Simulation summary

1. Ba3TiS5 (I4/mcm): HSE06 calculated band gap E_g 2.21 eV
2. HNi₃Sb (Pm3̄m, cubic): r2SCAN magnetic moment 0.00 μ_B/atom
3. CdGeHgSe₄ (I4̄, tetragonal): r2SCAN+rVV10 E_f -0.42 eV per atom
4. Ca4Cd3 (I4/mmm): r2SCAN mean atomic volume 30.0 Å3/atom
5. ordered Ba₀.₈₇₅Ca₀.₁₂₅TiO₃ (R3m, rhombohedral): r2SCAN+rVV10 mean atomic volume 12.7 Å3/atom
6. ordered Na₀.₅Li₀.₅NbO₃ (R3, rhombohedral): r2SCAN+rVV10 mass per unit volume 4.59 g/cm^3, decomposition energy (negative if stable) 18 meV atom⁻¹, E_coh 6.13 eV per atom
7. MnSe (P63/mmc): r2SCAN+rVV10 electron density-of-states effective mass 1.69 m_0, electron effective mass in the lightest direction 0.75 m_0, effective electron mass m_n* in the direction of largest mass 0.92 m_0, CB to CB+1 separation ΔE at the CBM k-point 0.27 eV, DOS effective mass m_d* for holes 0.81 m_0, minimum eigenvalue of the hole effective-mass tensor 0.47 m_0
8. H₂Pd₃Sc (I4/mmm, tetragonal): r2SCAN E_f -0.56 eV per atom
9. BaCaPt (Pnma): PBEsol mass per unit volume 7.03 g/cm^3, Fermi-level density of states 0.32 per eV per atom
10. CaBe2Ge2 (I4/mmm): r2SCAN mass per unit volume 4.22 g/cm^3, E_coh 3.78 eV per atom, Fermi-level density of states 0.202 per eV per atom [observed: CaBe2Ge2 (CaBe2Ge2 type, P4/nmm): density 4.21 g/cm³ (X-ray diffraction)]
11. H₅La₂ (I4₁/amd, tetragonal): r2SCAN+rVV10 mass per unit volume 5.36 g/cm^3, decomposition energy (negative if stable) -3 meV atom⁻¹, E_coh 3.61 eV per atom, Fermi-level density of states 0.17 per eV per atom
12. AsPd₂ (Cmc2₁, orthorhombic): r2SCAN mass per unit volume 10.18 g/cm^3, decomposition energy (negative if stable) 1 meV atom⁻¹, E_coh 4.06 eV per atom, Fermi-level density of states 0.28 per eV per atom [observed: AsPd2 (palladoarsenide, monoclinic, P2/m): density 10.13 g/cm³]
13. CuLiS₃Zr (Cmc2₁, orthorhombic): r2SCAN magnetic moment 0.00 μ_B/atom
14. La₂MgO₆Sn (R3̄, rhombohedral): r2SCAN r2SCAN-calculated ε_inf 4.28
15. CaY2Co (R3m): r2SCAN calculated band gap E_g 0.00 eV
16. BaCu₂Sb₂ (I4/mmm, tetragonal): r2SCAN spin polarization of the current (negative for minority spin) 0.0 %, minimum plasma frequency over all directions 1.62 eV, largest plasma energy ħω_p along any direction 4.39 eV, ρλ figure of merit 29.3 10⁻¹⁶ Ω m², best-axis resistivity scaling figure of merit ρ_0 × λ 21.6 10⁻¹⁶ Ω m², ρλ along the worst axis 105.8 10⁻¹⁶ Ω m²